First-principles data

Within r²SCAN, an O atom (bonded to 1 In and 3 Zn; to 1 In and 2 Zn without the defect; 2.60 Å from the defect) at interstitial H (charge -1; as H on metal; nearest metals Zn at 1.8 Å, Ga at 1.8 Å, In at 2.1 Å, In at 2.7 Å and Zn at 3.1 Å) in amorphous InGaZnO4 (remark: not checked against measurements; a learned potential made the glass; usually not the lowest form at this charge; without the cell's charged background, about 0.2 eV higher per unit of positive charge; with the core hole its sign may differ) is found to have an initial-state contribution to the O 1s binding energy shift from the average over O atoms in the defect-free film of -0.75 eV and an O 1s binding energy shift in the initial-state approximation, relative to the same atom without the defect of -0.07 eV.